Crystal	Symmetry	Case	Theory	Shortest H-Al distance [Å]	Distance of H from the nearest ideal Al site [Å]	Length of H's hop [Å]
cubic Al	Fm-3m	interstitial hydrogen diffusion, rate-limiting transition state for 3D diffusion, H adjacent to 3 Al	r²SCAN	1.78	1.64	1.73